Computed values

RPBE on r2SCAN geometries predicts that In at an Nb site in a-NbN (mean over sites) (remark: not checked against measurements; a learned potential made the glass; some hops end in hardly any well; sites were chosen for an easy hop of the host's atom) has a barrier to hop into a neighbouring Nb vacancy of 0.58 eV.